Simulation summary

When CrAu2 (space group I4/mmm) (+2.4% uniaxial strain along [001], other dimensions held) is calculated with LDA (remark: doubtful), the magnetocrystalline anisotropy (positive for an easy axis) is 0.009 meV/atom and the magnetocrystalline anisotropy per volume (positive for an easy axis) is 0.089 MJ/m³.
When SnCaCl4 (space group #12) is calculated with DD-RSH-CAM, the computed band gap is 4.85 eV.
When ordered Cs0.5Rb0.5O4Br0.5Cl0.5 (space group #160) is calculated with evGW0@r2SCAN, the computed smallest direct gap is 8.695 eV and the median energy of the optical transitions is 17.58 eV.
We ran HSE06 on rocksalt LaN (space group #225) (9 GPa) (remark: doubtful: the result may have an error that comes from the set-up or the analysis) and found that its computed band gap is 0.47 eV.
When Na4HClBr2 (space group P2/m) is calculated with DD-RSH-CAM, the computed smallest direct gap is 6.468 eV.
We ran r²SCAN on Pd4Si (space group #129) (sheared by +1.2% between the [100] and [001] axes) and found that its computed band gap is 0.00 eV.
When GaPdCa (space group #14) (biaxial ε∥ = +2%, (100) plane) is calculated with PBEsol, the density of states within about 0.4 eV of the Fermi level is 0.419 states/eV per atom, the energy relative to the unstrained cell is 3.987 meV/atom and the mean in-plane stress, positive in tension is 1.521 GPa.
When HfMn2As2 (space group I4/mmm) (on the lattice of HfMn2P2) is calculated with PBEsol+DMFT, the largest lasting moment of a d shell in the paramagnet is 0.282 μB, the largest instantaneous moment of a d shell is 1.817 μB and the mass enhancement of the quasiparticles is 1.332.
When La2SiBr2 (space group P-3m1) is calculated with GW (G0W0@HSE06), the computed band gap is 0.71 eV.
When ScGdY2S6 (space group #12) is calculated with r²SCAN, the computed band gap is 0.94 eV.
We ran HSE06 on SnCdAg2Te4 (space group #121) (uniaxially strained by -2% along [001]) and found that its onset of strong absorption (10 per μm) is 1.484 eV, its reflectance at 589 nm is 27.07 %, its refractive index at 589 nm is 2.788, its extinction coefficient at 589 nm is 0.970, its refractive index at 193 nm is 1.665 and its extinction coefficient at 193 nm is 2.044.
When TaInMn2O6 (space group #146) is calculated with r2SCAN-L, the net magnetic moment is 0.00 μB/atom.
When HfMnCoRh (space group F-43m) (+0.5% uniaxial strain along [001]) is calculated with r²SCAN, the density is 11.04 g/cm³, the mean distance to the nearest neighbour is 2.683 Å, the shortest distance from Hf to its first shell of neighbours is 2.683 Å, the longest distance from Hf to its first shell of neighbours is 2.683 Å and the mean transverse strain is -0.198 %.
When BeSnPb2Te4 (space group #12) is calculated with PBEsol, the mean distance from the Be site to its 6 nearest neighbours is 2.772 Å.
When V3TaO8 (space group #148) is calculated with HSE06, the volume is 9.5 Å³/atom.
We ran HSE06 on Sr3GeO (space group #62) (biaxial ε∥ = +1.5%, (001) plane) and found that its computed smallest direct gap is 0.881 eV.
We ran PBEsol on CoSn2 (space group I4/mcm) and found that its density of states within about 0.2 eV of the Fermi level is 0.479 states/eV per atom.
When RhRb3H6 (space group #225) is calculated with LDA, the computed smallest direct gap is 2.770 eV.
When InBiCa2S5 (space group #36) (6 GPa) is calculated with HSE06, the computed band gap is 2.36 eV.
When NiMg2 (space group #225) is calculated with r²SCAN, the density is 3.168 g/cm³, the mean distance to the nearest neighbour is 2.633 Å, the lattice constant a is 6.082 Å and the shortest distance from Ni to another atom is 2.633 Å. In experiments on NiMg2 (hexagonal, P6222), the density is 3.43 g/cm³ (calculated from unit cell).
We ran r²SCAN on Ca2Cu2ZnO2S2 (space group I4/mmm) (-1.5% biaxial strain in the (100) plane) and found that its lattice constant c is 16.82 Å, its density is 4.763 g/cm³, its mean distance to the nearest neighbour is 2.246 Å, its shortest distance from O to its first shell of neighbours is 1.930 Å, its longest distance from O to its first shell of neighbours is 1.980 Å and its strain normal to the (100) plane is 1.049 %.
We ran MS-B86bl on ZnPt5 (space group #123) and found that its formation energy is -0.18 eV/atom.
We ran r²SCAN on In3Au3Pt3Cu (space group #156) and found that its computed band gap is 0.00 eV.
We ran B1WC on MgMnW2O8 (space group P2) (spins up-up-down) and found that its computed band gap is 2.53 eV.